Calculated properties

PET-OMAD-S (machine-learned potential) gives AlLa2Li3Sn4 [P-4m2, tetragonal] (remark: without LO-TO splitting) a maximum zone-center phonon frequency (no LO-TO splitting) of 475 cm-1.
TM gives O12Ti3Y4 [R-3, rhombohedral] a calculated electronic band gap of 2.86 eV.